r2SCAN run on Ga4Al2P5As in Cm, +1% biaxial strain in the (001) plane finished: reciprocal of the direction-averaged inverse hole effective mass = 0.317 m_0
LAK run on tetragonal LaOCl in P4/nmm, biaxially strained by +3% in the (100) plane (remark: doubtful) finished: reciprocal of the direction-averaged inverse hole effective mass = 1.418 m_0
LDA run on MoSeS in P-3m1, +1.6% (0001) biaxial strain, out-of-plane dimension fixed (remark: doubtful: the gap is so narrow that the bands may be inverted) finished: reciprocal of the direction-averaged inverse hole effective mass = 0.828 m_0
LDA run on MgHgZnTe3 in Imm2, -2% uniaxial strain parallel to [010] finished: reciprocal of the direction-averaged inverse hole effective mass = 0.152 m_0
PBEsol run on La2TiBiO6 in R3 (remark: doubtful) finished: reciprocal of the direction-averaged inverse hole effective mass = 3.199 m_0
LDA run on ZrCl4 in P2/c, -1.5% uniaxial strain along [010] (remark: doubtful) finished: reciprocal of the direction-averaged inverse hole effective mass = 1.710 m_0
SCAN run on WTe2, sheet, +3% uniaxial strain along a shortest lattice vector finished: reciprocal of the direction-averaged inverse hole effective mass = 0.349 m_0, strain energy E_s = 8.045 meV atom⁻¹, uniaxial stress (tension positive) = 2.466 N/m
PBE+D3(BJ) run on B1 AgCl, +2.4% (111) biaxial strain, out-of-plane dimension fixed (remark: doubtful) finished: reciprocal of the direction-averaged inverse hole effective mass = 0.730 m_0